crystal, space group, case, method, remark, result
bare Mo(110), -, "reaction SiMe3* → SiMe2* + Me* (further dissociation; following SiMe3(NMe2) → SiMe3* + NMe2*; the grafted Si is bonded to three Mo of the surface), 1.12 nm² cell", transition-state theory on r2SCAN+rVV10, not checked against measurements, "log10 of the rate coefficient for crossing the barrier, in s⁻¹, at 100 °C 6.4; log10 of the rate coefficient for crossing the barrier, in s⁻¹, at 200 °C 7.7; log10 of the rate coefficient for crossing the barrier, in s⁻¹, at 300 °C 8.5; log10 of the rate coefficient for crossing the barrier, in s⁻¹, at 400 °C 9.2"
Ti(OMe)4 adsorbed on α-cristobalite SiO2(101) with 4.9 single silanols per nm², -, associative (non-dissociative) adsorption at 0.61 nm⁻², r2SCAN+rVV10, -, "shortest hydrogen bond donated by surface O-H groups, H···O distance 1.76 angstrom; largest Ti-O bond length change upon adsorption 0.059 angstrom; largest C-O bond length change upon adsorption 0.035 angstrom"
reaction Ru(C2H5)Cl3* + H* → RuCl3* + C2H6* on the Ru(0001) surface, -, -, harmonic transition-state theory on RPBE//rev-vdW-DF2, "only an estimate, as no saddle converged; further bonds break past the saddle", "log10 k_fwd (s⁻¹ per site, unit coverages) at 200 °C 6.3; log10 k_fwd (s⁻¹ per site, unit coverages) at 300 °C 7.7; log10 k_fwd (s⁻¹ per site, unit coverages) at 400 °C 8.6; 300 °C reverse rate constant per site at unit coverages, log10(k/s⁻¹) 7.6"
"a-InGaZnO4 (low density, 4.75 g/cc)", -, "Zn atom (bonded to 3 O; 2.83 Å from the defect) at an O vacancy (charge +2; the missing O was bonded to 1 In and 2 Zn; nearest metals In at 2.3 Å, Zn at 2.5 Å, Zn at 2.8 Å, Ga at 3.2 Å and Ga at 3.4 Å)", DFT (r2SCAN), "not checked against measurements; a learned potential made the glass; without the cell's charged background, about 0.2 eV higher per unit of positive charge; with the core hole its sign may differ", initial-state ΔBE(Zn 1s) vs. the Zn mean in the defect-free film 1.10 eV; initial-state chemical shift of the Zn 1s XPS binding energy from the same atom's defect-free value 1.03 eV
H interstitial in amorphous In-Zn-O (In:Zn = 5:1), -, "174-atom supercell, sample 7", HSE06 + transition-state theory with r2SCAN prefactors, "a learned potential made the glass; the activation energy is too high, to judge by measurements", "activation energy Ea for diffusion of the defect with charge +1 between 100 and 400 °C 1.08 eV; lg(D0 / cm² s⁻¹), charge state +1, Arrhenius fit over 100–400 °C -2.3"
cubic Si, Fd-3m, "interstitial Cu at the 30° Shockley partial, Burgers vector 1/6⟨112⟩, line along ⟨110⟩, glide plane (111), core structure: glide set, with its core atoms paired along the line, one defect per 15.4 Å of line", HSE06 on r2SCAN geometries, the same calculation in r2SCAN missed its lab check, "segregation energy to the dislocation with EF at VBM + 0.16 eV, sign chosen so that positive means attraction 0.32 eV; segregation energy to the dislocation with EF at VBM + 1.11 eV, sign chosen so that positive means attraction 0.61 eV"
amorphous Ga2O3, -, "H atom (neighbours Ga at 1.71 Å (which has 4 O), Ga at 1.82 Å (4 O); nearest O at 2.64 and 2.65 Å) at an O vacancy holding two H (charge +2; as one H on metal and a hydroxyl; the missing O was bonded to 3 Ga; nearest metals Ga at 1.8 Å, Ga at 1.9 Å, Ga at 2.4 Å, Ga at 3.1 Å and Ga at 3.5 Å)", LAK on r2SCAN geometries, "such values missed their lab check, which had only other elements; a learned potential made the glass", ²H quadrupole coupling constant C_Q 0.062 MHz; EFG asymmetry parameter η 0.39
alpha-Al2O3, R-3c, "Cl on O's site next to Cl on O's site, charge 0, atom: Al with 4 O at 1.78 to 1.93 Å and 2 Cl at 2.28 to 2.30 Å, 2.3 Å from the defect", r2SCAN ΔSCF, "such values missed their lab check, which had only other elements", "initial-state component of the aluminum 2p XPS chemical shift, referenced to the defect-free host 0.34 eV"
GaN, -, "O in an interstitial position, M_tot = 1 μ_B at q = -1, M_tot = 0 μ_B at q = -2, metastable state at q = -1", DD-r2SCAN, one charge is never the lowest (negative U); such values missed their lab check, "vertical emission energy for recombination of a conduction band electron with the defect in charge state -1 0.51 eV; vertical defect-to-conduction-band transition energy, initial charge -2 2.45 eV; Eem for hole capture at q = -2 (vertical, if radiative) 1.24 eV; vertical valence-band-to-defect transition energy, initial charge -1 3.18 eV"
sodium–cobalt neutral-atom pair in isolation, -, "lowest state found, head-on (180° c.m. scattering), c.m. energies", scalar-relativistic PBE0, not checked against measurements, turning-point distance for a collision energy of 1000 eV 0.4174 angstrom; turning-point distance for a collision energy of 3000 eV 0.2737 angstrom
bulk In2O3, Ia-3, "etch reaction 1/2 In2O3(s) + 3 H(Me2amd)(g) → In(Me2amd)3(g) + 1.5 H2O(g) (Me2amd = N,N'-dimethylacetamidinate)", RPBE//r2SCAN+rVV10, only r2SCAN+rVV10 has a lab check's verdict, total reaction energy per atom removed 0.67 eV
bond scission of adsorbed CH3NH that gives CH2NH* and H* on cobalt (0001), -, -, harmonic transition-state theory on RPBE//rev-vdW-DF2, -, "log10 of the forward rate coefficient in s⁻¹ at 200 °C 5.2; log10 of the forward rate coefficient in s⁻¹ at 300 °C 6.6; log10 of the forward rate coefficient in s⁻¹ at 400 °C 7.5; 300 °C reverse rate constant per site at unit coverages, log10(k/s⁻¹) 7.2"
bond scission of adsorbed CH3NH that gives CH2NH* and H* on tungsten (110), -, -, RPBE//rev-vdW-DF2, -, "forward barrier Ea,fwd, referenced to the adsorbed reactant 0.75 eV"
beta-Si3N4, -, "complex formed by an O dopant on a N site and a Mg dopant on a Si site, charge +1, spin 1, on the N site with 3 Si at a mean 1.74 Å, about C1 symmetry, nucleus: O with 2 Si at 1.68 to 1.71 Å and 1 Mg at 1.94 Å, part of the defect, 3.24 Å from the atom with the most spin", hybrid DFT (HSE06), -, isotropic hyperfine interaction with the oxygen-17 nucleus 0.69 MHz; ¹⁷O axial hyperfine parameter b with A∥ = a + 2b -0.19 MHz; oxygen-17 quadrupole coupling constant (QCC) -5.25 MHz; EFG asymmetry parameter η 0.53; Voronoi spin population of the atom 0.001 electrons; spin-up minus spin-down p occupation in the atom's PAW sphere 0.001 electrons
wurtzite GaN doped with 8.33% Y on the cation sites, -, "no applied stress, one SQS realization with cell contents Ga44Y4N48", DFT (LDA), not checked against measurements, cell parameter a 3.206 angstrom; unit-cell edge c 5.173 angstrom
amorphous 4:1:1 indium-gallium-zinc oxide, -, "Ga atom (bonded to 5 O; 3.33 Å from the defect) at interstitial H (charge -1; as H on metal; nearest metals Zn at 1.8 Å, In at 1.8 Å, In at 2.8 Å, Ga at 2.9 Å and In at 3.0 Å)", DFT (r2SCAN), such values missed their lab check; a learned potential made the glass; usually not the lowest form at this charge, ⁷¹Ga quadrupole coupling constant (C_Q) 8.2 MHz; EFG asymmetry parameter η 0.74
"oxygen vacancy complexed with NH in the vicinity of the SiO2/InGaZnO4 interface (both amorphous, model 2)", -, "0.5 Å deep in a-InGaZnO4, measured from interface 1", DFT (r2SCAN), one site in one model; includes a wider rearrangement of the stack; a lower structure may be missing; not checked against measurements, "NH binding energy Eb (free-radical reference, EF at the a-InGaZnO4 VBM, positive = bound) 2.28 eV; energy required to remove the bound NH as a free radical with the electron chemical potential at mid-gap of amorphous InGaZnO4 3.51 eV; binding energy with respect to the gas-phase NH radical (positive when bound) for EF at the conduction band edge of amorphous InGaZnO4 5.02 eV"
a free-standing (101) film of 3 cation layers cut from tetragonal (P42/nmc) Hf0.5Zr0.5O2, -, "indexed on a 3.6 × 3.6 × 5.2 Å cell, Hf and Zr in alternate planes, bare", HSE06 on r2SCAN+rVV10 geometries, not checked against measurements, total energy of the corresponding bulk phase relative to the bulk m-phase (P21/c) 124.8 meV per cation
clean NiAl(110) slab, -, "surface Al atom (bonded to 6 Ni and 4 Al, and to B of the adsorbate; 0.1 Å above the adsorbate-free surface's top heavy atom) beside intact adsorbed BH3, at a coverage of 1.08/nm²", r2SCAN on r2SCAN+rVV10 geometries, -, "Al Bader charge (ground state) 1.81 e; net Bader charge of the core-ionized aluminum atom, core-hole charge included 0.31 e"
amorphous HfO2 surface with an OH density of 6.7 nm⁻², -, "reaction O-H* + HfCp(NMe2)3 → O-Hf(C5H5)(NMe2)2* + HNMe2 (HfCp(NMe2)3 = (cyclopentadienyl)tris(dimethylamido)hafnium) at a full inhibitor layer of isopropanol (bound by iPrOH + OH* → C3H7O* + H2O; 5.0 per nm²), 1.19 nm² supercell, gas pressure 10 Pa", transition-state theory on optB88-vdW//r2SCAN+rVV10, "not checked against measurements; a surface atom is drawn up, over an unknown barrier; from a constrained structure, not a true saddle; one patch of a glass that a learned potential made; the final products' energy is unknown; with estimated vibrations", "common logarithm of the net per-site reaction rate in s⁻¹ at 150 °C, competition from other reactions ignored -72.3; common logarithm of the net per-site reaction rate in s⁻¹ at 250 °C, competition from other reactions ignored -59.8; common logarithm of the net per-site reaction rate in s⁻¹ at 350 °C, competition from other reactions ignored -51.4"
the reaction Rh(acac)(CO)2* → Rh(CH3C(O)CHC(CH2)O)(CO)2* + H* on Rh(111) precovered with 23.5 B per nm², -, "1.57 nm² cell, acac: acetylacetonate", r2SCAN+rVV10//rev-vdW-DF2, "the same calculation in rev-vdW-DF2 missed its lab check on clean surfaces' barriers; the layer has a lower arrangement that the search missed; the barrier may be too high, as the path starts above the reactants' lowest state; the surface itself rearranges; the search may have missed a lower arrangement of the layer; the slab's lower magnetic state isn't used", "transition-state level on the energy profile, with the gas-phase reactant as zero -1.62 eV; TS energy shift, covered minus clean surface, gas-referenced 2.00 eV"
clean RuAl(110) slab, -, "surface Ru atom (bonded to 6 Al and 4 Ru, and to Si and Cl of the adsorbate; 0.2 Å above the adsorbate-free surface's top heavy atom; one of 2 alike) beside reacted Si2Cl6 (split into Cl3Si2 (on Ru) and 3 × Cl (on Al and Ru)), at a coverage of 1.00/nm²", r2SCAN ΔSCF on r2SCAN+rVV10 geometries, "its lab check passed, but had no case like this; its calibration, in a metal, may not carry over; other products may be lower", Ru 3d5/2 core-electron binding energy (CEBE) from EF on a scale anchored to one measured line 279.04 eV
wurtzite-type CoO(0001) surface with a bridging OH coverage of 5.7 nm⁻² (model of the native oxide of Co), -, "reaction [C4H9S]* + HfCl4 → Cl* + [C4H9S]HfCl3 at a full inhibitor layer of butanethiol (bound by BuSH + OH* → C4H9S* + H2O; 5.7 per nm²), less one molecule per cell,, 1.40 nm² supercell", rev-vdW-DF2//r2SCAN+rVV10, "not checked against measurements; from a constrained structure, not a true saddle; the constraint may raise the top; the products lie above the transition state; this method nearly closes the oxide's gap", ETS − E(separated reactants) 0.73 eV